Simulation summary

At the PBEsol level, the band of the bend of OH bonded to Ga and Si (the lower in wavenumber of 2 such; one mode per cell) at the reacting site after the step O-SiH2(NHtBu)* + H2O → O-SiH2(OH)* + tBuNH2 (earlier: SiH2(NHtBu)2 binds at O-H and loses NHtBu as tBuNH2) on InGaZnO4 (amorphous, surface OH: 6.9 nm⁻²) (cell area 1.2 nm²) (remark: not checked against measurements; one small patch, and a learned potential made the glass; the product may have lower forms; less sure, as it couples to atoms that were held; rough, from few k-points) shows an infrared intensity (per cell, summed over both in-plane directions) of 160 km/mol. At the r2SCAN+rVV10 level, a single Sb adatom on 4H-SiC(0001), with one H on each top Si atom (remark: not checked against measurements; it has partly or wholly broken a bond of the surface) shows an adsorption energy from the free atom (negative if bound) of -1.127 eV. At the r²SCAN level, an O atom (bonded to 3 In; 3.39 Å from the defect) at interstitial H (charge +1; as a hydroxyl; nearest metals Ga at 2.3 Å, In at 2.7 Å, Ga at 3.1 Å, In at 3.3 Å and Ga at 3.3 Å) in amorphous In-Ga oxide (In:Ga = 1:2) (remark: not checked against measurements; a learned potential made the glass; without the cell's charged background, about 0.2 eV higher per unit of positive charge; with the core hole its sign may differ) shows an initial-state O 1s binding-energy shift (relative to its element's mean in the defect-free film) of -0.57 eV and an initial-state O 1s binding-energy shift (relative to the same atom without the defect) of -0.04 eV. At the HSE06 level, a nearest-neighbor Sc_Zr–Nb_Zr pair in baddeleyite (zirconium(IV) oxide) (charge -1, spin 1/2, about C1 symmetry, nucleus: Zr with 7 O at 2.04 to 2.29 Å, 3.41 Å from the atom with the most spin) (remark: not checked against measurements) shows a quadrupole coupling eQVzz/h of ⁹¹Zr of -24.4 MHz and a field-gradient asymmetry η of 0.29. At the LAK on r2SCAN geometries level, an O atom (bonded to 3 Ga and 1 Zn; 3.68 Å from the defect) at interstitial H (charge +1; as a hydroxyl; nearest metals Ga at 2.5 Å, Ga at 2.6 Å, Ga at 2.6 Å, Ga at 3.1 Å and Ga at 3.2 Å) in a-InGaZnO (In:Ga:Zn = 1:4:1) (remark: such values missed their lab check; a learned potential made the glass) shows a quadrupole coupling C_Q of ¹⁷O of 3.46 MHz. According to r²SCAN, an O atom (bonded to 1 Ga and 3 Zn; 3.66 Å from the defect) at interstitial H (charge -1; as H on metal; nearest metals Ga at 1.6 Å, Ga at 2.7 Å, Zn at 2.8 Å, Zn at 3.0 Å and Ga at 3.0 Å) in amorphous oxide of Ga and Zn in the atomic ratio 2:1 (remark: not checked against measurements; a learned potential made the glass; usually not the lowest form at this charge; includes a lasting rearrangement of the glass; without the cell's charged background, about 0.2 eV higher per unit of positive charge; with the core hole its sign may differ) has an initial-state O 1s binding-energy shift (relative to its element's mean in the defect-free film) of 0.07 eV and an initial-state O 1s binding-energy shift (relative to the same atom without the defect) of -0.27 eV. At the optB88-vdW//rev-vdW-DF2 level, the reaction HI* + F* → HF* + I* on Ir(111) precovered with 13.6 F per nm² (1.03 nm² cell) (remark: the same calculation in rev-vdW-DF2 missed its lab check on clean surfaces' barriers; an adsorbed state may be short-lived; the path may rise further; only an estimate, as no saddle converged; the top lies below the separated reactants or products) shows an activation barrier from the separately adsorbed reactants of -0.07 eV. At the HSE06 on r2SCAN geometries level, an Ni atom inserted into amorphous AlN (charge state +2, E_F at midgap, averaged over the lowest-energy site of each cell) (remark: not checked against measurements; a learned potential made the glass) shows a solution energy (against a free Ni atom) of -1.91 eV. According to LAK on r2SCAN geometries, an In atom (bonded to 5 O; 2.97 Å from the defect) at interstitial H (charge -1; as H on metal; nearest metals Zn at 1.7 Å, In at 2.1 Å, In at 2.2 Å, In at 3.0 Å and In at 3.0 Å) in amorphous oxide of In and Zn in the atomic ratio 2:1 (remark: such values missed their lab check, which had only other elements; a learned potential made the glass; usually not the lowest form at this charge; the sign means little, as η is near 1) has a quadrupole coupling C_Q of ¹¹⁵In of -152 MHz. According to r2SCAN+rVV10, a surface O atom (bonded to H and 2 La; accepting an H bond from O, donating an H bond to Cl; level with the adsorbate-free surface's top heavy atom) beside reacted SiHCl3 (split into Cl2HSi (on O) and Cl (on La)) on hydroxylated hexagonal La2O3(0001), with 10.0 OH per nm² (coverage 0.83 per nm²) (remark: one of several forms of this termination; the surface is metastable, as it has a lower form; other products may be lower) has a bond length O-H of 0.97 Å, a shortest bond length O-La of 2.44 Å, a longest bond length O-La of 2.60 Å, a hydrogen-bond length from H to its acceptor (accepted from O) of 1.51 Å and a hydrogen-bond length from H to its acceptor (donated to Cl) of 2.51 Å. At the r2SCAN with HSE06 band edges level, a Si_O center in ordered Mg0.5Zn0.5O (Pmc2_1, #26) (ordered alloy, 2a site coordinated by 2 Mg and 2 Zn at an average distance of 1.98 Å) (remark: an unsure finite-size correction; the host's gap may be too narrow) shows a transition level above valence band (+6/+4) of 1.07 eV and a transition level below conduction band (+6/+4) of 2.80 eV. At the harmonic transition-state theory on rev-vdW-DF2 level, the reaction Ru(chd)(CO)3* + O* → Ru(CO)3* + cyclo[CH(O)CH2CH2CHCHCH]* on Ru(10-11) (chd: 1,3-cyclohexadiene) (remark: this method missed its lab check on barriers; only an estimate, as no saddle converged) shows a log10 of the forward rate constant in s⁻¹ (200 °C, per site at unit coverages) of -9.8, a log10 of the forward rate constant in s⁻¹ (300 °C, per site at unit coverages) of -5.8 and a log10 of the forward rate constant in s⁻¹ (400 °C, per site at unit coverages) of -3.0.